DFT results

Formula  Symmetry  Functional  Remark  Energy of mixing from ZrCuAl and ZrPdAl in the Imma structure [meV/atom]
Zr₄Cu₃PdAl₄  P2/m, No. 10  hybrid DFT (HSE06)  doubtful: the cells may be in different spin or electronic states, so their differences needn't come from the stated change  -7.136